Computed values

HSE06 hybrid DFT run on adsorbed Au atom on an isolated WS₂ monolayer (2H polytype) with both in-plane lattice constants expanded by 2% (remark: such sites, shapes and spins missed their lab check) finished: height of the Au atom above the sheet's outer atomic plane (charge 0) = 2.39 Å, Bader charge of the Au atom (charge 0) = -0.07 e, net spin moment (charge -1) = 0.0 μB, distance from the Au atom to its nearest neighbour, S (charge -1) = 2.86 Å, height of the Au atom above the sheet's outer atomic plane (charge -1) = 2.23 Å, Bader charge of the Au atom (charge -1) = -0.35 e